DFT results

Crystal & Space group & Case & Theory & Remark & Result \\
\hline
Fe2Pt & I41/amd, no. 141 & - & r²SCAN & - & near-Fermi-level density of states (DOS, window half-width ≈ 0.4 eV) 0.714 states/eV per atom; spin polarization around the Fermi energy -65.22 %; maximum spin magnetic moment on a single atom 3.140 μ_B \\
SnGe2 & Imma, no. 74 & - & r2SCAN+rVV10 & - & near-Fermi-level density of states (DOS, window half-width ≈ 0.2 eV) 0.052 states/eV per atom \\
PdNiSb & F-43m, no. 216 & - & TM & doubtful: it includes the strain energy of another functional's geometry & E_f -0.24 eV/atom \\
CeFe2P2 & I4/mmm, no. 139 & (100)-oriented surface, slab thickness = 5.7 Å & r²SCAN & - & near-Fermi-level density of states (DOS, window half-width ≈ 0.2 eV) 1.570 states/eV per atom \\
Hf3Ir3GaGe2 & P-62m, no. 189 & - & HSE06 & - & calculated VBM–CBM gap 0.00 eV \\
Ag2In4AsPTe4 & C222, no. 21 & - & LDA & doubtful: it includes the strain energy of another functional's geometry & ΔH_mix relative to AgIn2AsTe2 (I-4m2) and AgIn2PTe2 (I-4m2) -0.038 meV/atom \\
Al2SbBi & I-42d & (110) surface, 17.7 Å film & sX-LDA & doubtful: it includes the strain energy of another functional's geometry & surface energy γ 0.63 J/m^2 \\
SrAg2Si2 & I4/mmm & Cu substituting for Ag, 10% Cu & r²SCAN & - & near-Fermi-level density of states (DOS, window half-width ≈ 0.4 eV) 0.296 states/eV per atom \\
Hf4Ti8BiSb3 & Cm & - & PBEsol & - & atomic volume 19.2 Å3/atom \\
TiRh2 & Pnma & (100) surface, 10.5 Å film & HSE12s & - & near-Fermi-level density of states (DOS, window half-width ≈ 0.2 eV) 0.483 states/eV per atom \\
La2AuGe & P4/mmm & neutral Ge vacancy, 32-atom cell, from the pure elements & PBEsol & - & energy of formation 1.30 eV \\
Cd2HgTe3 & Imm2 & - & HSE06 & - & unit-cell edge length a 4.645 angstrom; lattice parameter b 13.92 angstrom; unit-cell edge length c 6.558 angstrom; ρ 6.329 g/cm^3; mean NN distance 2.841 angstrom; shortest interatomic distance 2.841 angstrom \\
Ga4Al2BP7 & R3m & Cd substituting for Ga (site 4 of 4), 1 in 16 & PBEsol & - & energy of substitution 1.71 eV \\
HfTi4Mo3Si8 & Pmm2 & As substituting for Si (site 2 of 4), 1 in 16 & r2SCAN+D3(BJ) & - & near-Fermi-level density of states (DOS, window half-width ≈ 0.4 eV) 0.539 states/eV per atom \\
ScIrSn & P-62m & (10-10) surface, 13.0 Å film & BEEF-vdW & - & near-Fermi-level density of states (DOS, window half-width ≈ 0.2 eV) 0.622 states/eV per atom \\
Mn2PtNi9 & Cmmm & neutral Ni vacancy (site 4 of 4), 24-atom cell, from the pure elements & r²SCAN & doubtful: it includes the strain energy of another functional's geometry & energy of formation 1.37 eV \\